BaAgP (P-6m2), -4.5% uniaxial deformation along [0001], cell otherwise fixed
functional: HSE06
average nearest-neighbor distance: 2.844 Å
minimum distance from P to its nearest neighbors: 2.579 Å
longest P bond length in the first coordination shell: 2.579 Å

SbSe₂S₃F (P1), in the AsSe₂S₃F lattice
functional: rVV10
average nearest-neighbor distance: 2.163 Å
average first-shell bond length around the Sb site: 2.076 Å

Ni₃InSn₂ (P6/mmm), +3% (0001) biaxial strain, out-of-plane dimension fixed
functional: r²SCAN
average nearest-neighbor distance: 2.647 Å
minimum distance from Sn to its nearest neighbors: 2.633 Å
longest Sn bond length in the first coordination shell: 2.633 Å

Sr₂Pb₄Te₅S (C2/m), in the Sr₂Sn₄Te₅S lattice
functional: HSE06
average nearest-neighbor distance: 3.099 Å
average Pb-site bond length (6 nearest neighbors): 3.181 Å